Computed values

freestanding (010)-oriented HfO₂ thin film 6 cation layers thick, cut from the ferroelectric orthorhombic Pca2_1 phase, polar axis c, 2×1 cell, bare, doped with 1 Al for Hf and 1 interstitial H per 53 Å² cell, dopants in the second cation layer at the face with the higher vacuum level before doping
functional: LDA on r2SCAN+rVV10 geometries
remark: the same calculation in r2SCAN+rVV10 missed its lab check
solute segregation energy E_segr from the film's mid-thickness (negative for favourable segregation): -0.939 eV per Al

a free-standing (111) film of 6 cation layers cut from polar orthorhombic (Pca21) ZrO2, polar axis c, with 1 × (OH⁻ added on the positive face and H⁺ added on the negative face), doped with 1 Al for Zr and 1 interstitial H per 46 Å² cell, dopants in the outermost cation layer at the polarization's positive face
functional: r2SCAN+rVV10
remark: this method missed its lab check
solute segregation energy E_segr from the film's mid-thickness (negative for favourable segregation): -1.231 eV per Al